Calculated properties

r²SCAN+rVV10 gives a neutral C atom on As's site in clean c(4×4)α-reconstructed GaAs(001) surface (A = 1.28 nm² per surface cell) (remark: this method missed its lab check; may include the trapping of the dopant's carrier) a segregation energy from the eighth atomic layer to the sixth atomic layer (negative if favourable) of 0.02 eV.